Simulation summary

r2SCAN+rVV10 gives HfSe2 [P63/mmc] an energy difference ΔE with respect to the octahedral 1T phase of 203.7 meV/atom.

PBE+D3(BJ) predicts that HfS2 [Pa-3, no. 205] has an energy difference ΔE with respect to the octahedral 1T phase of 242.4 meV/atom.

rVV10 gives ZrTe2 [Pa-3, no. 205] an energy difference ΔE with respect to the octahedral 1T phase of 261.2 meV/atom.

LDA predicts that CrSe2 [Fd-3m, no. 227] (remark: doubtful: it includes the strain energy of another functional's geometry) has an energy difference ΔE with respect to the octahedral 1T phase of 35.54 meV/atom.

LDA (VWN) predicts that HfTe2 [Pa-3] (remark: doubtful: it includes the strain energy of another functional's geometry) has an energy difference ΔE with respect to the octahedral 1T phase of 282.6 meV/atom.